Computed values

InAlSb<sub>2</sub> (space group P-4m2, #115), (001) in-plane biaxial strain of -0.75% by GGA-PBE => strain energy per atom 0.760 meV/atom, average in-plane normal stress (+ tensile, − compressive) -0.500 GPa
Au2ClBr (space group Amm2) by GGA-PBE (remark: doubtful: it relaxed to a cell whose proportions differ from the given one's by over 8%) => V/N 23 Å3/atom
PbTiO2S (space group P4/mmm), at 2.5 GPa by GGA-PBEsol => softest optical mode frequency at q = 0 (negative if unstable) -258.8 cm^-1
Zr<sub>2</sub>Se<sub>3</sub>Te (space group P-3m1, #164) by GGA-PBE (remark: doubtful: it includes the strain energy of another functional's geometry) => formation enthalpy -1.3 eV/atom
Cr2S2Se, sheet by GGA-PBE => mean distance to the closest neighbouring atom 2.309 angstrom, thickness between the outermost atoms 6.447 angstrom, a 3.676 angstrom, average nearest-neighbor distance at the 4-coordinate Cr site 2.310 angstrom
InGaPAs (space group P3m1, #156) by GGA-PBEsol => V/N 24 Å3/atom
Sr<sub>5</sub>Co<sub>2</sub>Cr<sub>3</sub>O<sub>14</sub> (space group P1, #1) by PBE+U => formation enthalpy -2.4 eV/atom
PbBiO3 (space group Pm-3m) by GGA-PBE (remark: doubtful: it includes the strain energy of another functional's geometry) => formation enthalpy -0.9 eV/atom